Computed values

F/Si(100)-(2×1) (two F per dimer, one on each atom), recoil ejection of F from the surface, kick 50° from the outward normal at a random open azimuth to the F atom, which has 1 F-Si bond to the surface and is outermost, 1.18 nm² cell at 0 K | PBEsol on r2SCAN geometries (remark: the same calculation in r2SCAN missed its lab check on differences between elements' cohesive energies) | unrelaxed removal energy of neutral F (all atoms fixed) 6.09 eV
initially bare TiN(100), then modified (N replaced by O: 1.4 per nm²), recoil ejection of TiO from the surface, kick along the outward normal to the group TiO as a whole with ligands that it shared with its neighbours, which has 4 Ti-N and 4 O-Ti bonds to the surface and whose Ti lies 0.20 Å below the highest atom, 0.71 nm² cell at 0 K | PBEsol on r2SCAN geometries (remark: not checked against measurements) | single-point removal energy of neutral TiO with no geometry optimization 13.26 eV
amorphous HfO2 with 6.7 OH per nm², then modified (OH replaced by F: 0.8 per nm²), recoil ejection of F from the surface, kick along the outward normal to the F atom, which has 1 F-Hf bond to the surface and is outermost, 1.19 nm² cell at 0 K | r2SCAN+rVV10 on r2SCAN geometries (remark: not checked against measurements; a learned potential made the glass) | unrelaxed removal energy of neutral F (all atoms fixed) 7.44 eV
amorphous SiO2 with 4.1 Si-CH3 per nm², recoil ejection of H from the surface, kick along the outward normal to the H atom, which has 1 H-C bond to the surface and is outermost, 1.45 nm² cell at 0 K | RPBE on r2SCAN geometries (remark: not checked against measurements; a learned potential made the glass) | unrelaxed removal energy of neutral H (all atoms fixed) 4.76 eV
fluorinated α-Al2O3(0001), with 5.1 terminal F and 5.1 bridging F per nm², recoil ejection of F from the surface, kick along the outward normal to the F atom, which has 1 F-Al bond to the surface and is outermost, 1.37 nm² cell at 0 K | PBEsol on r2SCAN geometries (remark: not checked against measurements) | unrelaxed removal energy of neutral F (all atoms fixed) 7.23 eV
Si0.5Ge0.5(100), with OH on each dimer's Si and H on its Ge, on alternate sides of the row, recoil ejection of GeH from the surface, kick along the outward normal to the group GeH as a whole, which has 1 Ge-Ge and 2 Ge-Si bonds to the surface and whose Ge lies 2.12 Å below the highest atom, 1.22 nm² cell at 0 K | RPBE on r2SCAN geometries (remark: not checked against measurements) | single-point removal energy of neutral GeH with no geometry optimization 5.13 eV
β-Si3N4(0001) surface with 6.0 OH/nm² and 6.0 NH/nm², recoil ejection of N from the surface, kick along the outward normal to the N atom, which has 3 N-Si bonds to the surface and lies 1.18 Å below the highest atom, 1.50 nm² cell at 0 K | r2SCAN+rVV10 on r2SCAN geometries (remark: not checked against measurements) | unrelaxed removal energy of neutral N (all atoms fixed) 11.76 eV
initially clean W(110) surface with F at a coverage of 10.6 × 10¹⁴ cm⁻², recoil ejection of F from the surface, kick along the outward normal to the F atom, which has 2 F-W bonds to the surface and is outermost, 0.85 nm² cell at 0 K | RPBE on r2SCAN geometries (remark: the same calculation in r2SCAN missed its lab check on differences between elements' cohesive energies) | unrelaxed removal energy of neutral F (all atoms fixed) 4.79 eV